Simulation summary

## (2×1)-reconstructed Si0.5Ge0.5(100) surface with each dimer atom capped by a single H, band of the bend of GeH bonded to three Si (2 modes per cell) at the reacting site before the step Si-H* + Hf(NEtMe)4 → Si-Hf(NEtMe)3* + HNEtMe, slab model with a cell area of 1.2 nm²
rev-vdW-DF2 results
remark: one random arrangement of the alloy
mean harmonic wavenumber weighted by IR intensity: 541 cm-1

## rhodium aluminide [Pm-3m], W diffusion via vacancies, on the Al sublattice, in a pair with one Al vacancy
PBEsol on r2SCAN geometries results
remark: not checked against measurements
E_b(solute–vacancy), with E_b > 0 for attraction: 0.31 eV